the gas-phase dissociative ionization e⁻ + InCl2Br → InClBr⁺ + Cl + 2 e⁻
functional: CCSD(T)//ωB97X-D3(BJ)
remark: not checked against measurements
thermodynamic threshold energy at 0 K: 11.62 eV

electron-induced dipolar dissociation of gaseous MnO(OH) into MnO⁺ and OH⁻
functional: B2GP-PLYP-D3(BJ)//ωB97X-D3(BJ)
remark: not checked against measurements
thermodynamic threshold energy at 0 K: 10.46 eV

the gas-phase ion-pair formation e⁻ + GeMeCl3 → GeMeCl2⁺ + Cl⁻ + e⁻
functional: ωB97M-V//ωB97X-D3(BJ)
remark: not checked against measurements
thermodynamic threshold energy at 0 K: 8.08 eV

the gas-phase dissociative electron attachment e⁻ + Ir(PF3)2 → Ir(PF3)⁻ + PF3
functional: B2GP-PLYP-D3(BJ)//ωB97X-D3(BJ)
remark: not checked against measurements; a ground state's spin is unsure
thermodynamic threshold energy at 0 K: 0.20 eV

gas-phase ion-pair formation e⁻ + W(CO)4(NCMe) → W(CO)3(NCMe)⁻ + CO⁺ + e⁻, NCMe: acetonitrile
functional: ωB97M-V//ωB97X-D3(BJ)
remark: not checked against measurements
thermodynamic threshold energy at 0 K: 14.42 eV

the gas-phase dissociative electron attachment e⁻ + CHF=CH → CHF + CH⁻, parent molecule: 2-fluorovinyl radical
functional: B2GP-PLYP-D3(BJ)//ωB97X-D3(BJ)
remark: not checked against measurements
thermodynamic threshold energy at 0 K: 5.24 eV

the gas-phase dissociative ionization e⁻ + Zr(SiCl3)Cl3 → Zr(SiCl3)Cl2 + Cl⁺ + 2 e⁻
functional: r²SCAN-D4//ωB97X-D3(BJ)
remark: not checked against measurements
thermodynamic threshold energy at 0 K: 17.64 eV

the gas-phase dissociative ionization e⁻ + MoOCl(OMe) → MoCl(OMe) + O⁺ + 2 e⁻
functional: B2GP-PLYP-D3(BJ)//ωB97X-D3(BJ)
remark: not checked against measurements
thermodynamic threshold energy at 0 K: 20.59 eV